Calculated properties

compound  space group  method  magnetization M [μB per atom]
Cu3VO4  R3c  r²SCAN+U  0.00